Calculated properties

CsAuCl4 in C2/c; r2SCAN+rVV10 shifted to the HSE06 gap; long-wavelength limit of the optical refractive index n∞ 1.92; high-frequency dielectric constant 3.68; refractive index n (λ = 589 nm) 2.01; double refraction at long wavelengths 0.256; optical birefringence at 589 nm 0.324; constringence 12
MnGe2O6 in No. 136; r2SCAN+U shifted to the HSE06 gap; long-wavelength limit of the optical refractive index n∞ 2.23; high-frequency dielectric constant 4.98; refractive index n (λ = 589 nm) 2.33; double refraction at long wavelengths 0.142; optical birefringence at 589 nm 0.148; optical absorption edge at 1 μm⁻¹ (direct transitions only) 3.43 eV
RaLi3As2 in No. 12; r2SCAN shifted to the HSE06 gap; long-wavelength limit of the optical refractive index n∞ 2.89; high-frequency dielectric constant 8.33; refractive index n (λ = 589 nm) 3.32; double refraction at long wavelengths 0.242; optical birefringence at 589 nm 0.570; optical absorption edge at 1 μm⁻¹ (direct transitions only) 1.51 eV
HoTbCF2 in No. 156; r2SCAN shifted to the HSE06 gap; long-wavelength limit of the optical refractive index n∞ 2.50; high-frequency dielectric constant 6.23; refractive index n (λ = 589 nm) 3.21; double refraction at long wavelengths 0.257; optical birefringence at 589 nm 0.952; optical absorption edge at 1 μm⁻¹ (direct transitions only) 2.06 eV
Ba2B6O9(OH)4 in P21; r2SCAN shifted to the HSE06 gap; long-wavelength limit of the optical refractive index n∞ 1.64; high-frequency dielectric constant 2.68; refractive index n (λ = 589 nm) 1.65; double refraction at long wavelengths 0.034; optical birefringence at 589 nm 0.035; constringence 83
ZnGa2Te2Se2 in C2; r2SCAN+rVV10 shifted to the HSE06 gap; long-wavelength limit of the optical refractive index n∞ 2.80; high-frequency dielectric constant 7.87; refractive index n (λ = 589 nm) 3.18; double refraction at long wavelengths 0.072; optical birefringence at 589 nm 0.120; optical absorption edge at 1 μm⁻¹ (direct transitions only) 2.20 eV
CoYBa2O5 in No. 4; r2SCAN+U shifted to the HSE06 gap; long-wavelength limit of the optical refractive index n∞ 1.97; high-frequency dielectric constant 3.88; refractive index n (λ = 589 nm) 2.03; double refraction at long wavelengths 0.047; optical birefringence at 589 nm 0.057; constringence 19
Bi2ZnBa2 in No. 72; r2SCAN+rVV10 shifted to the HSE06 gap; long-wavelength limit of the optical refractive index n∞ 3.49; high-frequency dielectric constant 12.2; refractive index n (λ = 589 nm) 4.04; double refraction at long wavelengths 0.274; optical birefringence at 589 nm 0.599; optical absorption edge at 1 μm⁻¹ (direct transitions only) 0.94 eV
Na2UGeTe4 in P2/m; r2SCAN+rVV10 shifted to the HSE06 gap; long-wavelength limit of the optical refractive index n∞ 3.01; high-frequency dielectric constant 9.06; refractive index n (λ = 589 nm) 3.49; double refraction at long wavelengths 0.430; optical birefringence at 589 nm 0.945; optical absorption edge at 1 μm⁻¹ (direct transitions only) 1.59 eV
HgP2H4 in No. 9; r2SCAN shifted to the HSE06 gap; long-wavelength limit of the optical refractive index n∞ 2.06; high-frequency dielectric constant 4.26; refractive index n (λ = 589 nm) 2.19; double refraction at long wavelengths 0.203; optical birefringence at 589 nm 0.270; constringence 11
VRb3Te2S2 in No. 42; r2SCAN+rVV10 shifted to the HSE06 gap; long-wavelength limit of the optical refractive index n∞ 2.26; high-frequency dielectric constant 5.13; refractive index n (λ = 589 nm) 2.76; double refraction at long wavelengths 0.190; optical birefringence at 589 nm 0.496; optical absorption edge at 1 μm⁻¹ (direct transitions only) 1.77 eV
BeF2 in No. 180; r2SCAN shifted to the HSE06 gap; long-wavelength limit of the optical refractive index n∞ 1.30; high-frequency dielectric constant 1.68; refractive index n (λ = 589 nm) 1.30; double refraction at long wavelengths 0.001; optical birefringence at 589 nm 0.001; constringence 150; vs expt.: BeF2 (amorphous, glass): refractive index 1.27 (at 589 nm)
Na2Mn2GeS6 in C2/m; r2SCAN shifted to the HSE06 gap; long-wavelength limit of the optical refractive index n∞ 2.66; high-frequency dielectric constant 7.10; refractive index n (λ = 589 nm) 2.75; double refraction at long wavelengths 0.640; optical birefringence at 589 nm 0.968; optical absorption edge at 1 μm⁻¹ (direct transitions only) 1.83 eV
PaScTe4 in No. 12; r2SCAN+rVV10 shifted to the HSE06 gap; long-wavelength limit of the optical refractive index n∞ 3.08; high-frequency dielectric constant 9.51; refractive index n (λ = 589 nm) 4.01; double refraction at long wavelengths 0.438; optical birefringence at 589 nm 0.955; optical absorption edge at 1 μm⁻¹ (direct transitions only) 1.76 eV
MgMn5Br12 in C2/m; r2SCAN+U+rVV10 shifted to the HSE06 gap; long-wavelength limit of the optical refractive index n∞ 1.93; high-frequency dielectric constant 3.72; refractive index n (λ = 589 nm) 1.97; double refraction at long wavelengths 0.041; optical birefringence at 589 nm 0.046; constringence 31
PtPdNa2O4 in No. 10; r2SCAN shifted to the HSE06 gap; long-wavelength limit of the optical refractive index n∞ 2.30; high-frequency dielectric constant 5.29; refractive index n (λ = 589 nm) 2.43; double refraction at long wavelengths 0.403; optical birefringence at 589 nm 0.523; constringence 12
K4CuNp3O12 in I4/mmm; r2SCAN shifted to the HSE06 gap; long-wavelength limit of the optical refractive index n∞ 2.10; high-frequency dielectric constant 4.42; refractive index n (λ = 589 nm) 2.18; double refraction at long wavelengths 0.118; optical birefringence at 589 nm 0.153; constringence 18
ZnTeI in No. 12; r2SCAN+rVV10 shifted to the HSE06 gap; long-wavelength limit of the optical refractive index n∞ 2.51; high-frequency dielectric constant 6.28; refractive index n (λ = 589 nm) 2.73; double refraction at long wavelengths 0.434; optical birefringence at 589 nm 0.597; optical absorption edge at 1 μm⁻¹ (direct transitions only) 2.69 eV
LiEuO2 in Pnma; r2SCAN shifted to the HSE06 gap; long-wavelength limit of the optical refractive index n∞ 1.93; high-frequency dielectric constant 3.72; refractive index n (λ = 589 nm) 2.00; double refraction at long wavelengths 0.137; optical birefringence at 589 nm 0.162; constringence 17
MgCsSbCl6 in No. 149; r2SCAN+rVV10 shifted to the HSE06 gap; long-wavelength limit of the optical refractive index n∞ 1.80; high-frequency dielectric constant 3.24; refractive index n (λ = 589 nm) 1.86; double refraction at long wavelengths 0.028; optical birefringence at 589 nm 0.031; constringence 18
MoFr2OCl5 in No. 107; r2SCAN+U+rVV10 shifted to the HSE06 gap; long-wavelength limit of the optical refractive index n∞ 1.86; high-frequency dielectric constant 3.45; refractive index n (λ = 589 nm) 1.91; double refraction at long wavelengths 0.027; optical birefringence at 589 nm 0.030; constringence 18
La2ScRhO6 in P21/c; r2SCAN shifted to the HSE06 gap; long-wavelength limit of the optical refractive index n∞ 2.21; high-frequency dielectric constant 4.86; refractive index n (λ = 589 nm) 2.26; double refraction at long wavelengths 0.017; optical birefringence at 589 nm 0.020; constringence 29
RuCs4O5 in No. 5; r2SCAN shifted to the HSE06 gap; long-wavelength limit of the optical refractive index n∞ 1.93; high-frequency dielectric constant 3.73; refractive index n (λ = 589 nm) 2.02; double refraction at long wavelengths 0.149; optical birefringence at 589 nm 0.229; optical absorption edge at 1 μm⁻¹ (direct transitions only) 2.61 eV
CaFe4O6 in Cmcm; r2SCAN+U shifted to the HSE06 gap; long-wavelength limit of the optical refractive index n∞ 2.34; high-frequency dielectric constant 5.46; refractive index n (λ = 589 nm) 2.27; double refraction at long wavelengths 0.130; optical birefringence at 589 nm 0.480; optical absorption edge at 1 μm⁻¹ (direct transitions only) 1.47 eV